DFT results

| Crystal | Symmetry | Theory | Compression modulus [GPa] | measured |
|---|---|---|---|---|
| MnNiRuGa | F-43m | r2SCAN | 194 | - |
| Sc3Co2Sn4 | C2/m | r2SCAN | 82 | - |
| TiRuPtAl | I-4m2 | r2SCAN | 223 | - |
| hexagonal Ti6NiSb2 | P-62m | r2SCAN | 122 | - |
| rhombohedral Sc4Rh2AgIn | R-3m | r2SCAN | 112 | - |
| orthorhombic Ca2Co2Ir3B4 | Fmmm | r2SCAN | 187 | - |
| tetragonal YMnFeSi2 | I-4m2 | r2SCAN | 107 | - |
| ThOS | P4/nmm | r2SCAN | 143 | bulk modulus = 201 GPa |
| tetragonal Zr3NiRu2 | P4/mmm | r2SCAN | 171 | - |
| tetragonal CaPdPtGa2 | I-4m2 | r2SCAN | 92 | - |
| MgZrZnIn | Pmmm | r2SCAN | 84 | - |
| orthorhombic Hf3Mn | Immm | r2SCAN | 131 | - |
| hexagonal Ti2TaGaC2 | P63/mmc | r2SCAN | 185 | - |
| ScHf3Mn8 | Cm | r2SCAN | 79 | - |
| tetragonal Zr4CoRh | I422 | r2SCAN | 118 | - |
| MgSb2S4 | C2/m | r2SCAN+rVV10 | 27 | - |